Calculated properties

| Formula | Case | Functional | Remark | Result |
|---|---|---|---|---|
| Pca2_1 Hf$_{0.5}$Zr$_{0.5}$O$_{2}$ (111) slab in vacuum (8 cation layers) | polar axis [001], Hf planes alternating with Zr planes, O → 2 F substitution at a coverage of 4 per 45 Å² on each surface | r2SCAN on r2SCAN+rVV10 geometries | not checked against measurements; includes the effect of the field from its faces' net charge | area-normalized excess energy ΔE/2A (average of both faces, relative to the crystal and free HF and H$_{2}$O at 0 K) -0.911 J/m^2; relative energy ΔE with the bulk m-phase (P21/c) and isolated HF and H$_{2}$O at 0 K as reference states -106.7 meV per cation; energy of the exchange reaction between the bare film and HF, evolving H$_{2}$O, per O replaced by 2 F (negative if exothermic) -1.708 eV |
| Pca2_1 ZrO$_{2}$ (001) slab in vacuum (2 cation layers) | polar axis [001], substitutions of 2 F for one O, 2 per side per 27 Å², surfaces named by the polarization before relaxation | LDA on r2SCAN+rVV10 geometries | not checked against measurements; the film left that phase as it relaxed, and what it became depends on the search | area-normalized excess energy ΔE/2A (average of both faces, relative to the crystal and free HF and H$_{2}$O at 0 K) -1.496 J/m^2; relative energy ΔE with the bulk m-phase (P21/c) and isolated HF and H$_{2}$O at 0 K as reference states -1206.2 meV per cation; difference in vacuum energy level, positively poled face minus negatively poled face 0.00 eV |
| Pca2_1 HfO$_{2}$ (010) slab in vacuum (2 cation layers) | polar axis along c, in-plane lattice parameters relaxed, areas refer to the as-cut cell, clean surfaces | r2SCAN on r2SCAN+rVV10 geometries | not checked against measurements; the film left that phase as it relaxed, and what it became depends on the search | surface excess energy per unit area relative to the parent crystal, averaged over both sides 1.829 J/m^2; energy with respect to the bulk monoclinic (P21/c) phase 1564.3 meV per cation; absolute value of the vacuum-level discontinuity across the film 0.01 eV |